| Compound | Symmetry | System | Functional | Result |
|---|---|---|---|---|
| GeSi3 | R-3m, rhombohedral | neutral antisite Si on the Ge sublattice, calculated in a cell of 32 atoms | r2SCAN+D3(BJ) | mean density of states in a window of roughly ±0.4 eV centred on EF 0.440 states/eV per atom |
| MgCdSe2 | I-42d | (110) surface, 4.2 Å film | PBE+D3 | E_vac − E_VBM 6.05 eV |
| hafnium silicate (HfSiO4) | Cmmm, orthorhombic | (010) slab, d_slab = 13.1 Å | DFT-PBE | E_vac − E_VBM 7.15 eV |
| Bi4Sb2Te3S6 | - | sheet | DFT-r2SCAN | average electron effective mass 0.16 m0 |
| (100)-oriented Pb5S4Se surface | Immm, orthorhombic | d_slab = 4.3 Å | AM05 | E_vac − E_VBM 4.72 eV |
| ZrSSe | C2/m, monoclinic | sheet, 2-layer stack | HSE06@PBE | calculated minimum direct band gap 1.519 eV |
| SiGe | C2/c, monoclinic | - | DFT-PBEsol | shortest distance between non-H atoms 2.353 Å |
| Si4Ge3C | P-43m, cubic | neutral vacancy on the C sublattice, 32-atom supercell, elemental reference states | DFT-PBE | defect formation enthalpy ΔHf -0.11 eV |